{"compound": "α-Al2O3", "system": "Y incorporated on the Al sublattice paired with La incorporated on the Al sublattice, ground-state structure at each charge state q", "method": "HSE06", "remark": "the supercell may bias an open shell's anisotropy; not checked against measurements", "gradient of formation energy against tensile biaxial strain, (001) plane, charge +2, p-type limit (E_F at VBM) [meV/%]": -819, "strain sensitivity of the defect formation energy under [100] uniaxial tensile stress, signed minimum over orientations (q = +2, Fermi level at VBM) [meV/%]": -319, "upper limit over orientations of the formation energy vs. tensile strain slope, uniaxial stress along [100], charge +2, Fermi energy at the valence band edge [meV/%]": -239}
{"compound": "monoclinic ZrO2", "space_group": "P21/c", "system": "Y incorporated on the Zr sublattice paired with Ti incorporated on the Zr sublattice, ground-state structure at each charge state q", "method": "r²SCAN", "remark": "the pair may not be bound; the supercell may bias an open shell's anisotropy; not checked against measurements", "gradient of formation energy against tensile biaxial strain, (001) plane, charge -2, p-type limit (E_F at VBM) [meV/%]": -112, "∂E_form/∂ε for [100] uniaxial loading with free lateral relaxation, tensile strain positive, charge -2, Fermi energy at the VBM [meV/%]": -97}
{"compound": "sinoite (Si2N2O)", "system": "Al incorporated on the Si sublattice paired with Al incorporated on the Si sublattice, ground-state structure at each charge state q", "method": "HSEsol", "remark": "the supercell may bias an open shell's anisotropy; not checked against measurements", "gradient of formation energy against tensile biaxial strain, (001) plane, charge -1, p-type limit (E_F at VBM) [meV/%]": -210, "∂E_form/∂ε for [100] uniaxial loading with free lateral relaxation, tensile strain positive, charge -1, Fermi energy at the VBM [meV/%]": -118}
{"compound": "monoclinic HfO2", "space_group": "P21/c", "system": "Nb on Hf's site next to interstitial H, in its lowest form at each charge", "method": "r²SCAN", "remark": "the supercell may bias an open shell's anisotropy; not checked against measurements", "gradient of formation energy against tensile biaxial strain, (001) plane, charge -1, p-type limit (E_F at VBM) [meV/%]": -98, "∂E_form/∂ε for [100] uniaxial loading with free lateral relaxation, tensile strain positive, charge -1, Fermi energy at the VBM [meV/%]": -69}
{"compound": "ZrSiO4", "space_group": "I41/amd", "system": "Y incorporated on the Zr sublattice paired with N incorporated on the O sublattice, ground-state structure at each charge state q", "method": "DD-r2SCAN", "remark": "the supercell may bias an open shell's anisotropy; not checked against measurements", "formation energy sensitivity to equibiaxial tensile strain in the (001) plane for the defect with charge 0, ∂E_form/∂ε [meV/%]": -215, "strain derivative of the defect formation energy for uniaxial stress along [100] (tensile strain positive), charge state 0, minimum over defect orientations [meV/%]": -143, "strain sensitivity of the defect formation energy under [100] uniaxial tensile stress, signed maximum over orientations (q = 0) [meV/%]": -62}
{"compound": "periclase (MgO)", "system": "Ti incorporated on the Mg sublattice paired with Li incorporated on the Mg sublattice, ground-state structure at each charge state q", "method": "DD-r2SCAN", "remark": "the supercell may bias an open shell's anisotropy; not checked against measurements", "(dE_f/dε_∥)_min over orientations, (001) biaxial strain, tension positive, q = 0 [meV/%]": -38, "upper bound over defect orientations of the formation energy change per unit tensile biaxial strain in the (001) plane, defect charge 0 [meV/%]": 1, "strain derivative of the defect formation energy for uniaxial stress along [110] (tensile strain positive), charge state 0, minimum over defect orientations [meV/%]": -18, "strain sensitivity of the defect formation energy under [110] uniaxial tensile stress, signed maximum over orientations (q = 0) [meV/%]": 0}
{"compound": "HfZrO4", "space_group": "Pc", "system": "Al on Zr's site next to Ta on Hf's site, an ordered alloy, in its lowest form at each charge", "method": "r²SCAN", "remark": "the supercell may bias an open shell's anisotropy; not checked against measurements", "gradient of formation energy against tensile biaxial strain, (001) plane, charge -1, p-type limit (E_F at VBM) [meV/%]": 135, "∂E_form/∂ε for [100] uniaxial loading with free lateral relaxation, tensile strain positive, charge -1, Fermi energy at the VBM [meV/%]": 49}
{"compound": "beta-Ga2O3", "space_group": "C2/m", "system": "Ge incorporated on the Ga sublattice paired with Be incorporated on the Ga sublattice, ground-state structure at each charge state q", "method": "DD-r2SCAN", "remark": "the supercell may bias an open shell's anisotropy; not checked against measurements", "gradient of formation energy against tensile biaxial strain, (001) plane, charge +1, p-type limit (E_F at VBM) [meV/%]": 159, "∂E_form/∂ε for [100] uniaxial loading with free lateral relaxation, tensile strain positive, charge +1, Fermi energy at the VBM [meV/%]": 25}
{"compound": "c-In2O3", "system": "Zn incorporated on the In sublattice paired with F incorporated on the O sublattice, ground-state structure at each charge state q", "method": "HSE06", "remark": "the supercell may bias an open shell's anisotropy; not checked against measurements", "(dE_f/dε_∥)_min over orientations, (001) biaxial strain, tension positive, q = +1, E_F = E_VBM [meV/%]": -16, "maximum dE_f/dε over defect orientations for biaxial tensile strain in the (001) plane, q = +1, E_F at the VBM [meV/%]": 77, "strain sensitivity of the defect formation energy under [110] uniaxial tensile stress, signed minimum over orientations (q = +1, Fermi level at VBM) [meV/%]": -18, "upper limit over orientations of the formation energy vs. tensile strain slope, uniaxial stress along [110], charge +1, Fermi energy at the valence band edge [meV/%]": 65}
{"compound": "α-quartz SiO2", "system": "P incorporated on the Si sublattice paired with C incorporated on the O sublattice, ground-state structure at each charge state q", "method": "r²SCAN", "remark": "the supercell may bias an open shell's anisotropy; not checked against measurements", "gradient of formation energy against tensile biaxial strain, (001) plane, charge +1, p-type limit (E_F at VBM) [meV/%]": 9, "strain sensitivity of the defect formation energy under [100] uniaxial tensile stress, signed minimum over orientations (q = +1, Fermi level at VBM) [meV/%]": -17, "upper limit over orientations of the formation energy vs. tensile strain slope, uniaxial stress along [100], charge +1, Fermi energy at the valence band edge [meV/%]": 25}
{"compound": "rutile SnO2", "space_group": "P42/mnm", "system": "N on O's site next to Nb on Sn's site, in its lowest form at each charge", "method": "HSE06", "remark": "the pair may not be bound; the supercell may bias an open shell's anisotropy; not checked against measurements", "gradient of formation energy against tensile biaxial strain, (001) plane, charge +1, p-type limit (E_F at VBM) [meV/%]": -44, "∂E_form/∂ε for [100] uniaxial loading with free lateral relaxation, tensile strain positive, charge +1, Fermi energy at the VBM [meV/%]": -9}
{"compound": "bixbyite Sc2O3", "system": "N incorporated on the O sublattice paired with Mg incorporated on the Sc sublattice, ground-state structure at each charge state q", "method": "HSE06", "remark": "the supercell may bias an open shell's anisotropy; not checked against measurements", "(dE_f/dε_∥)_min over orientations, (001) biaxial strain, tension positive, q = +2, E_F = E_VBM [meV/%]": -104, "maximum dE_f/dε over defect orientations for biaxial tensile strain in the (001) plane, q = +2, E_F at the VBM [meV/%]": -4, "strain sensitivity of the defect formation energy under [110] uniaxial tensile stress, signed minimum over orientations (q = +2, Fermi level at VBM) [meV/%]": -48, "upper limit over orientations of the formation energy vs. tensile strain slope, uniaxial stress along [110], charge +2, Fermi energy at the valence band edge [meV/%]": 40}
{"compound": "Cu2O", "space_group": "Pn-3m", "system": "Cl on O's site next to Zn on Cu's site, in its lowest form at each charge", "method": "HSEsol", "remark": "the supercell may bias an open shell's anisotropy; not checked against measurements", "(dE_f/dε_∥)_min over orientations, (001) biaxial strain, tension positive, q = +1, E_F = E_VBM [meV/%]": -64, "maximum dE_f/dε over defect orientations for biaxial tensile strain in the (001) plane, q = +1, E_F at the VBM [meV/%]": 10, "strain sensitivity of the defect formation energy under [110] uniaxial tensile stress, signed minimum over orientations (q = +1, Fermi level at VBM) [meV/%]": -21, "upper limit over orientations of the formation energy vs. tensile strain slope, uniaxial stress along [110], charge +1, Fermi energy at the valence band edge [meV/%]": 8}
{"compound": "hexagonal La2O3", "space_group": "P-3m1", "system": "Y incorporated on the La sublattice paired with Hf incorporated on the La sublattice, ground-state structure at each charge state q", "method": "HSE06", "remark": "the supercell may bias an open shell's anisotropy; not checked against measurements", "formation energy sensitivity to equibiaxial tensile strain in the (001) plane for the defect with charge 0, ∂E_form/∂ε [meV/%]": 170, "strain derivative of the defect formation energy for uniaxial stress along [100] (tensile strain positive), charge state 0, minimum over defect orientations [meV/%]": -7, "strain sensitivity of the defect formation energy under [100] uniaxial tensile stress, signed maximum over orientations (q = 0) [meV/%]": 51}
{"compound": "tetragonal GeO2", "system": "Tc incorporated on the Ge sublattice, ground-state structure at each charge state q", "method": "r²SCAN", "remark": "the supercell may bias an open shell's anisotropy; not checked against measurements", "gradient of formation energy against tensile biaxial strain, (001) plane, charge +1, p-type limit (E_F at VBM) [meV/%]": -56, "∂E_form/∂ε for [100] uniaxial loading with free lateral relaxation, tensile strain positive, charge +1, Fermi energy at the VBM [meV/%]": -15}
{"compound": "cubic Y2O3", "space_group": "Ia-3", "system": "N on O's site next to N on O's site, in its lowest form at each charge", "method": "r²SCAN", "remark": "the supercell may bias an open shell's anisotropy; not checked against measurements", "(dE_f/dε_∥)_min over orientations, (001) biaxial strain, tension positive, q = +2, E_F = E_VBM [meV/%]": -125, "maximum dE_f/dε over defect orientations for biaxial tensile strain in the (001) plane, q = +2, E_F at the VBM [meV/%]": 41, "strain sensitivity of the defect formation energy under [110] uniaxial tensile stress, signed minimum over orientations (q = +2, Fermi level at VBM) [meV/%]": -50, "upper limit over orientations of the formation energy vs. tensile strain slope, uniaxial stress along [110], charge +2, Fermi energy at the valence band edge [meV/%]": 51}
{"compound": "β-Si3N4", "system": "Si-on-N antisite defect paired with Mg incorporated on the Si sublattice, ground-state structure at each charge state q", "method": "r²SCAN", "remark": "the supercell may bias an open shell's anisotropy; not checked against measurements", "formation energy sensitivity to equibiaxial tensile strain in the (001) plane for the defect with charge 0, ∂E_form/∂ε [meV/%]": -356, "strain derivative of the defect formation energy for uniaxial stress along [100] (tensile strain positive), charge state 0, minimum over defect orientations [meV/%]": -174, "strain sensitivity of the defect formation energy under [100] uniaxial tensile stress, signed maximum over orientations (q = 0) [meV/%]": -65}